{"compound": "MgBi", "space_group": "P6̄m2", "system": "under biaxial strain of +1% in the (0001) plane", "method": "GGA-PBEsol", "out-of-plane strain normal to (0001) [%]": -0.787}
{"compound": "Ru4Ge3Si", "space_group": "R3", "system": "-1.5% biaxial strain in the (0001) plane", "method": "r²SCAN", "out-of-plane strain normal to (0001) [%]": 0.924}
{"compound": "Sb2S3", "space_group": "R-3m", "system": "-1.2% biaxial strain in the (0001) plane", "method": "PBE+D3(BJ)", "out-of-plane strain normal to (0001) [%]": 1.200}
{"compound": "GaS", "space_group": "R3̄m", "system": "under biaxial strain of -1.2% in the (0001) plane", "method": "PBE+D3(BJ)", "out-of-plane strain normal to (0001) [%]": 0.663}
{"compound": "NbWS₂Se₂", "space_group": "P6̄m2", "system": "under biaxial strain of +2% in the (0001) plane", "method": "PBE+D3(BJ)", "out-of-plane strain normal to (0001) [%]": -0.691}
{"compound": "Nb5C2N3", "space_group": "R-3m", "system": "-1.2% biaxial strain in the (0001) plane", "method": "GGA-PBEsol", "out-of-plane strain normal to (0001) [%]": 1.190}
{"compound": "Ga4Al3P7", "space_group": "R3m", "system": "+1% biaxial strain in the (0001) plane", "method": "GGA-PBE", "out-of-plane strain normal to (0001) [%]": -0.442}
{"compound": "NiCO₃", "space_group": "R3̄c", "system": "under biaxial strain of -0.5% in the (0001) plane", "method": "r²SCAN", "out-of-plane strain normal to (0001) [%]": 0.499}